First-principles data

Cu₃Cd₆In₃Sn₂S₁₄ (space group P1, #1) | a switching path (energies and Berry phases in r²SCAN+rVV10) | ideal switching field 54.9 MV/cm
KNaSb₂Se₂S₂ (space group P1, #1) | r²SCAN+rVV10 | theoretical band gap 1.19 eV
lead metaniobate (space group C2/c, #15) | r2SCAN meta-GGA | magnetic moment 0.00 μB/atom
NbVZn₄Ga₂ (space group P4/mmm, #123) | r2SCAN meta-GGA | density 7.88 g/cm³ | energy above competing phases 8 meV/atom | cohesive energy 3.07 eV/atom | states at Fermi level 0.25 per eV per atom
ZnNb₄S₈ (space group F4̄3m, #216), start: r²SCAN, carriers: electrons | G0W0 from r²SCAN | electron mass by G0W0, in the lightest direction 1.23 mₑ | electron mass by G0W0, in the heaviest direction 1.23 mₑ | assured density-of-states mass of the electrons by G0W0 2.37 mₑ | complexity factor of the electrons by G0W0 2.7 | assured complexity factor of the electrons by G0W0 2.7
thallium indium disulfide (space group R3̄m, #166), temperature: 600, bands: hse06, carriers: electrons, doping: 19 | AMSET without the carriers' screening of phonons (r²SCAN's bands fitted to HSE06's, with spin-orbit coupling) | Seebeck coefficient with 10¹⁹ electrons per cm³ at 600 K by AMSET -385 μV/K | peak power factor with electrons at 600 K by AMSET 15.0 μW/(cm K²) | peak power factor with electrons at 600 K by AMSET along the best axis 20.0 μW/(cm K²) | ratio of the best axis's peak power factor with electrons at 600 K by AMSET to the worst axis's at that doping 1.6 | peak figure of merit with electrons at 600 K for an assumed lattice 0.60
AlGeP (011̄4) (space group P3m1, #156) | r2SCAN meta-GGA (remark: may be polar) | surface energy 1.08 J/m2
ZrNb6 (space group R-3), (70-71) surface | r2SCAN meta-GGA | work function 3.71 eV